Simulation summary

| Crystal | Space group | System | Theory | Result |
|---|---|---|---|---|
| Hf$_2$CSb | P6$_3$/mmc | - | PBEsol | lowest optical phonon frequency at Γ (imaginary shown as negative) 59.12 1/cm |
| ZrNb$_2$Mn | P4/mmm | +3% uniaxial strain parallel to [110] | r²SCAN | V/N 17 Å³ per atom |
| CoAgCu$_2$ | P2/m | - | PBEsol+SOC | DOS near E$_F$ (about ±0.2 eV) 0.811 states/eV per atom; largest atomic spin magnetic moment 1.463 μ_B; maximum magnitude of the site-projected orbital moment 0.111 μ_B |
| CuAu$_5$ | C2/m | - | PBEsol | DOS near E$_F$ (about ±0.2 eV) 0.285 states/eV per atom |